one Y atom on free-standing monolayer InSe with one Se vacancy in the upper face
functional: rev-vdW-DF2 on r2SCAN+rVV10 geometries
remark: the same calculation in r2SCAN+rVV10 missed its lab check; may not be converged
energy at the top of the pass-through barrier, relative to the atom far from the sheet: -3.22 eV
saddle-point energy for permeation through the sheet, relative to an adatom on the pristine sheet: 0.32 eV

ZrN (Fm3̄m), freestanding 2.98-nm-thick (100)-oriented thin film, 13 atomic layers
functional: r2SCAN
remark: not checked against measurements
energy per atom relative to the bulk crystal at 0 K: 0.078 eV atom⁻¹
energy relative to bulk, normalised to the nominal surface area (T = 0 K): 1.54 J m⁻²

Pt (Fm3̄m), Ar bound to a monovacancy
functional: r2SCAN
remark: not checked against measurements; run without spin, though r2SCAN would give the crystal moments; the small cell strains the interstitial, raising its energy
log10 of the vacancy-to-host-atom ratio at which half of the argon is trapped at 100 °C: -71.2
log10 of the vacancy-to-host-atom ratio at which half of the argon is trapped at 400 °C: -39.1
log10 of the vacancy-to-host-atom ratio at which half of the argon is trapped at 800 °C: -24.2

the reaction Ir(MeCp)(chd)* → Ir(MeCp)* + chd* on Ir(111) precovered with 5.6 CO per nm², 1.61 nm² cell, chd: 1,3-cyclohexadiene
functional: rev-vdW-DF2
remark: this method missed its lab check on clean surfaces' barriers; any barrier to entering the layer is left out; DFT didn't follow the whole path
saddle-point energy with respect to the gaseous reactant: -0.20 eV

amorphous Ga-Zn oxide (Ga:Zn = 1:1), O atom (neighbours Ga at 1.85 Å (which has 4 O), Ga at 1.86 Å (4 O), Zn at 2.10 Å (3 O); 3.36 Å from the defect) at an O vacancy (charge 0; the missing O was bonded to 2 Ga and 1 Zn; nearest metals Ga at 1.6 Å, Zn at 1.7 Å, Ga at 2.8 Å, Zn at 3.0 Å and Ga at 3.2 Å), 1 eV broadening, energy scale calibrated to ZnO's measured peak
functional: r2SCAN with a full core hole
remark: such values missed their lab check; a learned potential made the glass
X-ray absorption onset E_onset at the O K edge (0.25 Mb criterion): 532.18 eV
O K-edge absorption centroid position in the 528–548 eV window: 538.64 eV
O K-edge XANES peak energy (peak 1 of 3): 534.3 eV
O K-edge NEXAFS peak energy (2nd peak out of 3): 537.6 eV
energy of the 3rd of 3 absorption maxima at the oxygen K edge: 547.4 eV

wurtzite Al0.75Sc0.25N with Ti on 8.33% of the cation sites and C on 8.33% of the anion sites, stress-free, one quasi-random Al32Sc12Ti4C4N44 cell, uniform polarization reversal through the layered hexagonal structure
functional: r2SCAN
remark: the same calculation in r2SCAN+rVV10 missed its lab check; real films switch at far lower fields
E_c (intrinsic, max. path slope, forward): 14.3 MV/cm
intrinsic coercive field from max. dE/dP along the path, backward switching: 10.8 MV/cm

isolated Pb adatom on Au(100)
functional: PBEsol
remark: the same calculation in r2SCAN+rVV10 missed its lab check on metal adatoms
E_ad, free-atom reference (negative for exothermic adsorption): -4.199 eV

bare Cu(110), ordered monolayer of the phosphonic acid C6H7O3P (R-PO(OH)2 → RPO3H* + ½ H2, R = phenyl), 4.46 molecules per nm², 2 per cell
functional: rev-vdW-DF2
remark: not checked against measurements; a thicker slab binds a little more weakly; a proton has passed between the heads, so the equation gives their average form
energy of reaction per attached molecule starting from the unfunctionalised substrate and the gas (negative if downhill): -2.14 eV
energy change per unit area on reaction of the gas with the uncoated surface (negative if energy is released): -9.6 eV/nm²